DFT results

r2SCAN meta-GGA predicts that LiRuO2F2 (P-421m) has a maximum altermagnetic splitting ΔE_max of 0.58 eV, an average AM spin splitting of 0.161 eV and an E(lowest non-altermagnetic order) − E(lowest altermagnetic order) of 0.0 meV per magnetic atom.